DFT results

At the HSE06+BSE level, TlPbGeO<sub>3</sub>F in No. 187 shows a lowest direct exciton binding energy of 0.721 eV, an E<sub>opt</sub> (first bright exciton) of 3.260 eV and a n at 589 nm including e–h interaction of 2.346.